Task: estimate the DD-RSH-CAM result for Pt on Sc's site in cubic Sc2O3 (space group Ia-3) (on the 24d site with 6 O neighbours at a mean 2.12 Å).
Answer: shortest Pt–O separation, defect charge 0 2.00 angstrom, off-center displacement of Pt (charge state 0) 0.11 angstrom, shortest Pt–O separation, defect charge -1 1.99 angstrom, off-center displacement of Pt (charge state -1) 0.25 angstrom, shortest Pt–O separation, defect charge -3 1.99 angstrom and off-center displacement of Pt (charge state -3) 1.19 angstrom

Q: What does r2SCAN+rVV10 give for (0001)-oriented GaN with NH2 (θ = 0.75) and NH3 (θ = 0.25) preadsorbed on separate top Ga atoms, plus HCl adsorbed at an areal density of 7.6 × 10¹⁴ cm⁻² (1.05 nm² supercell) (remark: a rebuilt layer, which a real surface needn't reach; the polar slab has an unscreened field)?
A: The surface-modification-induced change in vacuum level relative to the electrostatic potential at the slab center is 0.54 eV.

Q: What does HSE06 on r2SCAN+rVV10 geometries give for sphalerite-structure GaN:(Ca,Ge) with 12.5 at.% Ca and 12.5 at.% Ge relative to all cations (cell and ions relaxed to zero stress, single Ga36Ca6Ge6N48 SQS cell) (remark: not checked against measurements)?
A: The VBM relative to wurtzite, aligned at the anions is -0.15 eV and the ΔE_c relative to wurtzite (anion-aligned) is 0.00 eV.

Q: What does RPBE on r2SCAN geometries give for one impact of a neutral 5 eV H atom on Si0.5Ge0.5(100)-(2×1), with one Cl on each dimer atom (incident along the normal, on a line that passes 0.53 Å from Cl 2.0 Å above the top and 1.22 Å from Ge at the top, slab at 0 K, at the moment of the greatest force on the projectile) (remark: not checked against measurements; one trajectory, not a mean)?
A: The relative potential energy (reference: substrate at rest, projectile far from the surface) is 3.53 eV.

Task: estimate the rev-vdW-DF2 result for the reaction CoCp(CO)2* → Co(cyclo[CCHCHCHCH])(CO)2* + H* on Si-terminated CoSi2(111) precovered with 8.1 H per nm² (supercell area of 1.49 nm²) (remark: the layer has a lower arrangement that the search missed; the layer rearranges into a lower form than its reference).
Answer: C-H bond length in the transition state (breaking bond) 1.61 angstrom, magnitude of the imaginary vibrational wavenumber at the saddle point, slab kept rigid 1142 1/cm, transition-state net Bader charge of the adsorbate -2.34 e and ZPE(TS) − ZPE(reactant state) -0.17 eV

Task: estimate the r2SCAN + T-matrix and Boltzmann transport result for Ni_Ga in ZB GaAs (neutral defect with 3 unpaired electrons, concentration 1 × 10²⁰ cm⁻³) (remark: this method missed its lab check; leaves out scattering by the defect's spin or reorientation).
Answer: mode-averaged phonon-defect scattering rate at 0.5 THz with only the interatomic force constants (IFCs) perturbed 0.017 ns⁻¹, mode-averaged phonon-defect scattering rate at 1 THz with only the interatomic force constants (IFCs) perturbed 0.29 ns⁻¹, mode-averaged phonon-defect scattering rate at 1.5 THz with only the interatomic force constants (IFCs) perturbed 1.5 ns⁻¹, mode-averaged phonon-defect scattering rate at 2 THz with only the interatomic force constants (IFCs) perturbed 5.8 ns⁻¹, mode-averaged phonon-defect scattering rate at 3 THz with only the interatomic force constants (IFCs) perturbed 19 ns⁻¹ and mode-averaged phonon-defect scattering rate at 4 THz with only the interatomic force constants (IFCs) perturbed 6.2 ns⁻¹

Q: What does r2SCAN on HSE06 geometries give for Ga_Zr–Ga_Zr in monoclinic ZrO2 (space group No. 14) (charge -1, spin 1/2, about C1 symmetry, nucleus: Ga with 4 O at 1.91 to 1.94 Å, part of the defect, 2.61 Å from the atom with the most spin) (remark: this charge is never the stable one; the isotropic part lacks core polarization; in a test radical the isotropic part was over 25% off the all-electron value)?
A: The isotropic hf interaction constant a of ⁶⁹Ga is -46.4 MHz and the axial hyperfine coupling constant b of ⁶⁹Ga (with A∥ = a + 2b) is -0.98 MHz.

Task: estimate the DD-r2SCAN result for Fe on Hf's site in HfZrO4 (space group Pc) (net spin 5 μB at charge -1 and 4 μB at charge -2) (remark: such barriers missed their lab check, and real ones can be far lower).
Answer: nonradiative electron capture barrier in the Marcus approximation, charge state -1 before capture 0.52 eV

Task: estimate the LC-ωPBE-D3(BJ)/SMD//B3LYP-D4 result for the aqueous cleavage of the Ge-Ge bond of GeH2(GeH3)-GeH3 (a cluster model of germanium) by F⁻ (6 further explicit waters, etchant at 1 mol/L, an alternative to the lowest path found, direct path with no adduct) (remark: this method missed its lab check; rough, as a constrained structure stands in for a saddle; ωB97M-V's barriers for Ge and SiGe are far above those from measured etch rates).
Answer: largest free energy barrier at 25 °C measured from the reactants or any preceding minimum 160.6 kJ/mol

Task: estimate the HSE06 on r2SCAN geometries result for an O atom (bonded to 2 In, 1 Ga and 1 Zn at 1.87 to 2.15 Å) in amorphous oxide with a metal composition of In:Ga:Zn = 4:1:1 (defect-free, melt-quenched sample 5) (remark: such values missed their lab check; a learned potential made the glass).
Answer: nuclear quadrupole coupling constant C_Q of ¹⁷O 3.35 MHz

Q: What does r2SCAN give for P_i in Pt (space group No. 225) (in equilibrium with PH3 and H2 at 1 bar each, compound phases excluded) (remark: not checked against measurements; run without spin, though r2SCAN would give the crystal moments; beyond the dilute limit, so only a formal value)?
A: The log₁₀ solubility of P (P/host atomic ratio) at 800 °C is -1.6.

Task: estimate the LC-ωPBE-D3(BJ)/SMD//B3LYP-D4 with no outer waters result for the aqueous conversion of [Ge(C4H3O5)(OH)3]²⁻ (trigonal bipyramidal, singlet, ligand bound by 1 alcohol O and 1 carboxyl O) to [Ge(C4H3O5)(OH)3(H2O)]²⁻ (octahedral, singlet, ligand bound by 1 alcohol O and 1 carboxyl O) (balanced by liquid water; ligand, in any protonation state: L-malate) (remark: not checked against measurements).
Answer: standard free energy change ΔG° at 25 °C 28.5 kJ/mol

Task: estimate the r2SCAN on HSE06 geometries result for Hg_Si in β-Si3N4 (charge -1, spin 1/2, about Cs symmetry, nucleus: Si with 4 N at 1.69 to 1.73 Å, 1.69 Å from the atom with the most spin) (remark: the isotropic part lacks core polarization).
Answer: ²⁹Si Fermi contact term 12.2 MHz and anisotropic part b of the silicon-29 hyperfine interaction (where A∥ = a + 2b) -1.96 MHz

Q: What does r2SCAN+rVV10 give for Y on W's site beside an adatom of H in free-standing monolayer 2H-WS2?
A: The charge state with the lowest formation energy at midgap E_F is -1 e.

Q: What does HSE06//r2SCAN+rVV10 give for the removal of one surface atom as CO2(g) on H-terminated 4H-SiC(000-1) (one H per top C atom) after adsorption of 24.4 O per nm² (0.98 nm² supercell) (remark: not checked against measurements; a rebuilt layer, which a real surface needn't reach; an upper bound; on the hexagonally stacked one of this polytype's two terraces)?
A: The ΔE_removal at the most favorable site found, with any ligands drawn from the surface is 5.06 eV.

Q: What does PBEsol on HSE06 geometries give for Ge on C's site next to a vacancy of C in C (space group Fd-3m) (charge 0, spin 1, about D3d symmetry, nucleus: Ge with 6 C at 2.02 to 2.03 Å, part of the defect, 2.02 Å from the atom with the most spin)?
A: The nuclear quadrupole coupling constant C_Q of ⁷³Ge is -15.3 MHz and the Voronoi spin population of the atom is 0.030 electrons.

Q: What does rev-vdW-DF2 give for a TiBr4 adsorbate on Al-terminated Al3Ti(110) bearing 7.1 Br atoms nm⁻² (supercell area of 1.4 nm²) (remark: the surface itself rearranges; the layer has a lower arrangement that the search missed; may include a further rebuilding of the surface)?
A: The internal Ti-Br bond length of the adsorbate is 2.33 angstrom.

Q: What does ωB97M-V/C-PCM//B3LYP-D4 give for the aqueous Si(OH)F2-GeH3 + OH⁻ reaction (Si–Ge cleavage, SiGe cluster model) (plus 3 explicit H2O, etchant conc. 1 M, proceeding associatively) (remark: this method missed its lab check; the change with temperature is unreliable; ωB97M-V's barriers for Ge and SiGe are far above those from measured etch rates)?
A: The lg(k/s⁻¹) per bond from Eyring theory at 80 °C and c(etchant) = 1 mol/L is 5.6.

Task: estimate the TASK on r2SCAN+rVV10 geometries result for S-site-doped 2H-WS2 (P63/mmc) with an atomic ratio F/(S + F) of 2.08% (7.7×10²⁰ cm⁻³) (bulk van der Waals crystal, ordered neutral dopants, lattice fixed at undoped-host r2SCAN+rVV10 values, m (Cs) site, without spin-orbit coupling) (remark: not checked against measurements; another form is close in energy, and other methods may prefer it; other states lie between the host-like edges).
Answer: computed doping-induced band gap change between the host-like band edges 0.014 eV

Task: estimate the transition-state theory on rev-vdW-DF2//r2SCAN+rVV10 result for the ligand transfer Cl* + CF3COOH → CF3COO* + HCl, which hands CF3COO to a top Co atom (originally bonded to 5 Cl) on CoCl2(10-14) (1.49 nm² cell) (remark: r2SCAN+rVV10 missed its lab check on barriers; a lower path may exist; the products lie above the transition state).
Answer: log10 of the reaction rate per free site (s⁻¹) from the gas at 1 Torr and 150 °C -1.3, log10 of the reaction rate per free site (s⁻¹) from the gas at 1 Torr and 250 °C -1.1, log10 of the reaction rate per free site (s⁻¹) from the gas at 1 Torr and 350 °C -0.9, log10 of the rate constant (s⁻¹) from the adsorbed state at 150 °C 3.7, log10 of the rate constant (s⁻¹) from the adsorbed state at 250 °C 5.4 and log10 of the rate constant (s⁻¹) from the adsorbed state at 350 °C 6.5

Task: estimate the result of a mean-field microkinetic model on rev-vdW-DF2 (worse than guessing on published processes) for thermal ALD of CuAl2 on Al/Cu-terminated θ-CuAl2(101) from [Cu(Me-amd)]2, then Al(C2H5)3 (doses: 10 Pa for 2 s then 100 Pa for 10 s, with 5 s purges, Me-amd: N,N'-dimethylacetamidinate) (remark: this model missed its lab check; growth from the precursor alone may be false; the precursor already loosens a ligand as it lands; the model has no sink for the precursor's carbon, so any that stays limits growth; saturation is unsure, as dense layers rebuild the surface; no growth of CuAl2, with solid C favoured; that may be false, as this functional puts deposition too far uphill; the co-reactant alone keeps depositing its own metal; a gap in growth may be false, as a full layer can jam in the model).
Answer: net GPC (Al, 200 °C) 0.00 atoms/nm², net GPC (Cu, 200 °C) 0.00 atoms/nm², net GPC (Al, 300 °C) 0.00 atoms/nm² and net GPC (Cu, 300 °C) 0.10 atoms/nm²

Q: What does rev-vdW-DF2 give for H2O2 adsorbed on the (111) face of rhodium with an existing adlayer of 1.9 EtCp/nm² (supercell area of 1.57 nm²) (remark: this method missed its lab check on clean surfaces; an adsorbed state may be short-lived; the clean surface's cell may differ in width)?
A: The ΔΔE_ads vs. clean surface (positive = weaker binding) is -0.03 eV.

Q: What does LAK on r2SCAN geometries give for an O atom (bonded to 2 In and 2 Zn; 3.74 Å from the defect) at an O vacancy holding one H (charge -1; as H on metal; the missing O was bonded to 3 In; nearest metals In at 1.7 Å, In at 2.3 Å, In at 2.5 Å, In at 3.0 Å and In at 3.0 Å) in amorphous In-Zn oxide (In:Zn = 2:1) (remark: such values missed their lab check; a learned potential made the glass; the structure isn't a minimum in HSE06; it may ionize in a larger cell; metals trap two of the electrons, and in HSE06 such forms are almost never as stable as charge +1)?
A: The nuclear quadrupole coupling constant C_Q of ¹⁷O is 3.49 MHz.

Task: estimate the B3LYP-D4/C-PCM result for the aqueous cleavage of the Si-Cl bond of Si(SiH3)3-Cl (a cluster model of silicon after a halogen's etch) by water (6 further explicit waters, in pure water, direct path with no adduct) (remark: this method missed its lab check).
Answer: increase in Gibbs energy at 25 °C across the pair of points setting the barrier in ωB97M-V 42.4 kJ/mol